Computed values

Q: What does transition-state theory with Eckart tunneling on ωB97M-V//ωB97X-D3(BJ) give for SiH2I2 + SiHCl → SiH2ISiHClI (insertion, gas phase) (remark: this method missed its lab check on rates; overstated, as the saddle lies below the reactants; may be far slower at low pressure)?
A: The log10 of the reaction probability per collision (100 °C, high-pressure limit) is -4.5, the log10 of the reaction probability per collision (200 °C, high-pressure limit) is -4.6, the log10 of the reaction probability per collision (300 °C, high-pressure limit) is -4.7 and the log10 of the reaction probability per collision (400 °C, high-pressure limit) is -4.8.

Task: estimate the transition-state theory with Eckart tunneling on ωB97M-V//ωB97X-D3(BJ) (ωB97X-V for some structures) result for the gas-phase ligand exchange Ru(acac)2(CO)2 + SiH2I2 → Ru(acac)I(CO)2 + SiH2IOC(CH3)(CHC(CH3)(O)) (acac: acetylacetonate) (remark: not checked against measurements).
Answer: log10 of the reaction probability per collision (100 °C, high-pressure limit) -14.8, log10 of the reaction probability per collision (200 °C, high-pressure limit) -13.1, log10 of the reaction probability per collision (300 °C, high-pressure limit) -12.0 and log10 of the reaction probability per collision (400 °C, high-pressure limit) -11.2

Q: What does transition-state theory with Eckart tunneling on ωB97M-V//ωB97X-D3(BJ) give for the reaction of WBr5 with N2H4 to form W(NH2NH)Br4 and HBr in the gas phase (remark: this method missed its lab check on rates; overstated, as the saddle lies below the reactants; strong spin-orbit coupling is left out)?
A: The log10 of the reaction probability per collision (100 °C, high-pressure limit) is -2.8, the log10 of the reaction probability per collision (200 °C, high-pressure limit) is -3.5, the log10 of the reaction probability per collision (300 °C, high-pressure limit) is -3.9 and the log10 of the reaction probability per collision (400 °C, high-pressure limit) is -4.1.

Q: What does transition-state theory with Eckart tunneling on ωB97M-V//ωB97X-D3(BJ) give for the reaction of CrO2Cl2 with N2H4 to form CrO2(NH2NH)Cl and HCl in the gas phase (remark: this method missed its lab check on rates)?
A: The log10 of the reaction probability per collision (100 °C, high-pressure limit) is -8.8, the log10 of the reaction probability per collision (200 °C, high-pressure limit) is -8.2, the log10 of the reaction probability per collision (300 °C, high-pressure limit) is -7.8 and the log10 of the reaction probability per collision (400 °C, high-pressure limit) is -7.4.